First-principles data

- BaSr2Ag6 [P6/mmm]: r2SCAN formation energy -0.3 eV per atom
- RbAg3Se2 [P-3m1]: PBEsol hole mass (harmonic mean over directions) 0.499 m_e, shear modulus (Hill average) 8.24 GPa, Young's modulus (Hill average) 20.53 GPa, elastic constant C11 37.19 GPa, elastic constant C12 13.63 GPa, elastic constant C13 9.68 GPa
- CrF5 [Pbcm], Cl replacing F (Cl_F) (site 3 of 4), 1 in 20: B1WC (remark: doubtful) calculated widest gap near the Fermi level 1.984 eV
- PdSe6Br2 [P-1], neutral vacancy on the Br sublattice (V_Br), 27-atom cell: LDA net spin moment of the cell 1 μB, largest spin moment on one atom 0.383 μB
- Y2Pd5Cu5 [Pmmm], Zr replacing Y (Zr_Y) (18-fold site), 1 in 4: HSE06 density of states within about 0.4 eV of the Fermi level 0.307 states/eV per atom
- Nb2Mo2S5Se3 [P1]: HSE12s density of states within about 0.4 eV of the Fermi level 0.400 states/eV per atom
- Ti7GaN2 [Fm-3m], P replacing N (P_N), 1 in 8: r2SCAN+D3(BJ)-ATM substitution energy 3.8 eV
- MgZn7S7Se [P3m1]: r2SCAN lattice constant a 3.856 Å, lattice constant c 25.26 Å
- Sc8FeCu2 [C2/m], neutral Fe-on-Cu antisite, 33-atom cell, from the pure elements: LDA (remark: doubtful: it includes the strain energy of another functional's geometry) formation energy 0.6 eV
- CaGeO3 perovskite(001) surface [Pnma], 5.3 Å film: HISS electron affinity 1.8 eV
- Nb2CoNi3(10-10) surface [P6_3/mmc], 12.3 Å film: HSE06 magnetic moment 0.8 μB per atom
- WPt2Ni2(001) surface [C2/m], 8.6 Å film: BEEF-vdW (remark: doubtful: it includes the strain energy of another functional's geometry) surface energy 2.3 J/m²
- HfNbCN [P3m1], Mo replacing Hf (Mo_Hf) (next to 6 N), 12.5% Mo: r2SCAN+SOC density of states within about 0.4 eV of the Fermi level 0.329 states/eV per atom
- antiperovskite Sr3SnO [Pm-3m], S replacing Sn (S_Sn), 1 in 8: PBEsol (remark: doubtful: the moment doesn't fit the electron count, so bands are partly filled on this k-mesh) net spin moment of the cell 0.544 μB, largest spin moment on one atom 0.016 μB
- Zr5FePt2(100) surface [Pbam], 3.6 Å film: r2SCAN surface energy 1.5 J/m²
- Zn2Al3GaSe8 [R-3m]: r2SCAN formation energy -0.9 eV per atom
- In5Ga2PSb6 [R3m], Sn replacing In (Sn_In) (site 4 of 5), 6.67% Sn: PBEsol lattice constant a 4.485 Å, lattice constant c 76.40 Å, mean distance from the doped site to its 4 nearest neighbours 2.744 Å, change in volume per atom 0.600 %
- CrPtPd6 [P4/mmm], neutral vacancy on the Pd sublattice (V_Pd) (site 2 of 2), 32-atom cell: r2SCAN+rVV10 (remark: doubtful) net spin moment of the cell 8.483 μB
- Ba2AuIn4Ge3 [P-4m2], neutral In-on-Ba antisite (In_Ba), 30-atom cell, from the pure elements: r2SCAN formation energy 2.6 eV
- Rh2In5 [C2/m]: r2SCAN+D3(BJ)-ATM density of states within about 0.4 eV of the Fermi level 0.311 states/eV per atom
- monoclinic HfO2 [P21/c], (110) surface, 7.2 Å film: r2SCAN surface energy 1.5 J/m²
- RbCo3O6, (010) slab, about 13 Å thick (on the ordered crystal's own axes), with Rh for the outermost Co: N12 magnetic moment 0.2 μB per atom
- YScAuAg, (110) slab, about 10 Å thick, with Zn for the outermost Ag: PBEsol mean distance to the nearest neighbour 2.834 Å, height between the outermost atoms 7.540 Å, distance from a replaced site to the nearest atom of the rest of the film 2.855 Å
- RhNiCu2 [I-4m2]: PBEsol (remark: without LO-TO splitting) highest zone-center phonon 267 cm⁻¹